BEEF-vdW predicts that PdInF6 (P-1, no. 2) (remark: doubtful: the average over energy may be far from the value at the Fermi level itself, and can even change the other way) has a density of states within about 0.2 eV of the Fermi energy of 0.597 states/eV per atom.

r2SCAN+rVV10 gives Sr2CoO2Cl2 (I4/mmm, no. 139) a density of states within about 0.2 eV of the Fermi energy of 0.084 states/eV per atom, a spin polarization P close to the Fermi level of -31.42 % and a maximum local spin moment of 2.518 μ_B.

rSCAN predicts that Ta3MoSi2 (Fmm2) has a density of states within about 0.2 eV of the Fermi energy of 0.731 states/eV per atom.

PBEsol+SOC predicts that Rh4NiCu (P3m1, no. 156) has a density of states within about 0.2 eV of the Fermi energy of 1.507 states/eV per atom, a maximum local spin moment of 0.725 μ_B and a max. abs. orbital moment on a single atom of 0.059 μ_B.

PBEsol predicts that IrMn7 (Fm-3m) (-1% uniaxial strain along [001]) has a density of states within about 0.2 eV of the Fermi energy of 1.512 states/eV per atom, a maximum local spin moment of 0.000 μ_B, a strain-induced change in total energy of 0.927 meV per atom and a σ (uniaxial, tension positive) of -2.783 GPa.

revTPSS predicts that Ti3WCN2 (Imm2) has a density of states within about 0.2 eV of the Fermi energy of 0.429 states/eV per atom.

PBEsol gives ZnInPO (Pmc21, no. 26) (-0.75% axial strain in the [100] direction) a density of states within about 0.2 eV of the Fermi energy of 0.086 states/eV per atom, a strain-induced change in total energy of 0.301 meV per atom and a σ (uniaxial, tension positive) of -0.679 GPa.

r2SCAN+rVV10 gives PtWSe4 (R-3m) a density of states within about 0.2 eV of the Fermi energy of 0.226 states/eV per atom.

PBEsol gives manganese(III) sulfide (R-3c, no. 167) ((0001) biaxial strain, ε = -0.5%) a density of states within about 0.2 eV of the Fermi energy of 0.544 states/eV per atom, a maximum local spin moment of 2.047 μ_B, a strain-induced change in total energy of 0.463 meV per atom and a mean in-plane stress (negative in compression) of -0.879 GPa.

MGGAC predicts that MgSi2 (P42/mnm, no. 136) has a density of states within about 0.2 eV of the Fermi energy of 0.265 states/eV per atom.

r2SCAN gives Ni2Cu3Au3 (P2/m, no. 10) (same cell size and shape as Pt2Cu3Au3) a density of states within about 0.2 eV of the Fermi energy of 0.594 states/eV per atom, a spin polarization P close to the Fermi level of -50.47 % and a maximum local spin moment of 0.867 μ_B.

HSE06 predicts that Fe2Ir2Pd3 (R3m, no. 160) has a density of states within about 0.2 eV of the Fermi energy of 0.492 states/eV per atom, a spin polarization P close to the Fermi level of -40.14 % and a maximum local spin moment of 3.509 μ_B.

HSE06 gives Ga2AlF6 (C2/m, no. 12) a density of states within about 0.2 eV of the Fermi energy of 0.044 states/eV per atom.

r2SCAN gives Sr4Ag3Sn (Pmm2, no. 25) ((001) biaxial strain, ε = +3%) a density of states within about 0.2 eV of the Fermi energy of 0.709 states/eV per atom and a mean in-plane stress (negative in compression) of 1.368 GPa.

r2SCAN predicts that Sr2Au3Ag4 (Fmmm, no. 69) (same cell size and shape as Sr2Pd3Ag4) has a density of states within about 0.2 eV of the Fermi energy of 0.303 states/eV per atom.

PBEsol+SOC predicts that Pd2CuSn (Fm-3m, no. 225) has a density of states within about 0.2 eV of the Fermi energy of 0.393 states/eV per atom and a Fermi-surface average of vF of 8.943 10⁵ m/s.